* elementary step SiH4* → SiH3* + H* on the Si termination of NbSi2(10-12) at 16.3 nm⁻² F precoverage, 1.53 nm² cell: harmonic transition-state theory on rev-vdW-DF2 (remark: this method missed its lab check on clean surfaces' barriers; the layer has a lower arrangement that the search missed; the surface itself rearranges; the layer rearranges into a higher form than its reference, and a lower one may exist; may include a further rebuilding of the surface) log10 of the reaction probability per collision from the gas (300 °C, if the layer doesn't block it) -14.8
* elementary step HCHO* → CH2* + O* on C6H6-covered Mo(110) with 1.7 preadsorbed C6H6 per nm², 1.75 nm² cell: harmonic transition-state theory on r²SCAN+rVV10//rev-vdW-DF2 (remark: the same calculation in rev-vdW-DF2 missed its lab check on clean surfaces' barriers; any barrier to entering the layer is left out) log10 of the reaction probability per collision from the gas (300 °C, if the layer doesn't block it) 0.0
* the reaction NH3* → NH2* + H* on Ru(10-15) precovered with 1.8 (EtCp) per nm², 1.69 nm² cell: harmonic transition-state theory on optB88-vdW//rev-vdW-DF2 (remark: the same calculation in rev-vdW-DF2 missed its lab check on clean surfaces' barriers; any barrier to entering the layer is left out) log10 of the reaction probability per collision from the gas (300 °C, if the layer doesn't block it) -1.4
* HCOOH(a) → HCO(a) + OH(a) on Rh(211) precovered with 2.8 × 10¹⁴ CH2CHCH2/cm², 1.07 nm² cell: harmonic transition-state theory on RPBE//rev-vdW-DF2 (remark: the layer rearranges into a higher form than its reference, and a lower one may exist; any barrier to entering the layer is left out) log10 of the reaction probability per collision from the gas (300 °C, if the layer doesn't block it) -14.6
* elementary step HCHO* → HCO* + H* on Ir(111) precovered with 1.9 cyclopentadienyl groups per nm², 1.61 nm² cell: harmonic transition-state theory on rev-vdW-DF2 (remark: this method missed its lab check on clean surfaces' barriers; the layer has a lower arrangement that the search missed; any barrier to entering the layer is left out; the saddle is mainly another motion than the bond's breaking) log10 of the reaction probability per collision from the gas (300 °C, if the layer doesn't block it) 0.0
* reaction NiCp2* → Ni(cyclo[CCHCHCHCH])(Cp)* + H* on Ni/Si-terminated NiSi(111) precovered with 2.6 N(CH3)2 per nm², 1.54 nm² cell: harmonic transition-state theory on r²SCAN+rVV10//rev-vdW-DF2 (remark: the same calculation in rev-vdW-DF2 missed its lab check on clean surfaces' barriers; any barrier to entering the layer is left out; may be too fast, as any rise to the separated fragments isn't counted) log10 of the reaction probability per collision from the gas (300 °C, if the layer doesn't block it) -0.9
* elementary step SiCl4* → SiCl3* + Cl* on the Si termination of TaSi2(10-12) at 15.7 nm⁻² F precoverage, 1.53 nm² cell: harmonic transition-state theory on rev-vdW-DF2 (remark: this method missed its lab check on clean surfaces' barriers; the layer has a lower arrangement that the search missed; the barrier may be far too high, as the path may not begin at the reactant's lowest pose; the surface itself rearranges; counts from the reactant's rearranged layer; the top may be too high, as its layer is in a higher form than the reactant's; the search may have missed a lower arrangement of the layer; may include a further rebuilding of the surface; may be too fast, as any rise to the separated fragments isn't counted) log10 of the reaction probability per collision from the gas (300 °C, if the layer doesn't block it) -19.7
* the reaction SiH4* → SiH3* + H* on Si-terminated MnP-type RhSi(011) (axes b < a < c) precovered with 8.8 Cl per nm², 1.58 nm² cell: harmonic transition-state theory on rev-vdW-DF2 (remark: this method missed its lab check on clean surfaces' barriers; any barrier to entering the layer is left out; the saddle is mainly another motion than the bond's breaking) log10 of the reaction probability per collision from the gas (300 °C, if the layer doesn't block it) -4.7